According to DFT (r2SCAN), a W-on-Mo substitution (WMo) (site 2 of 4) in trigonal Co2Ru3Mo2 in P3m1, no. 156 (8.33% W-doped) has a density of electronic states g(E) within roughly 0.4 eV on either side of the Fermi level of 0.941 states/eV per atom, a spin polarization near E_F of -21.39 %, a total magnetic moment per cell of 20.13 Bohr magnetons and a maximum local spin moment of 2.016 Bohr magnetons.
At the rev-vdW-DF2 level, a neutral H interstitial in CdMnBr4 in R-3m (24-atom cell) shows a total magnetic moment per cell of 19 Bohr magnetons and a maximum local spin moment of 4.416 Bohr magnetons.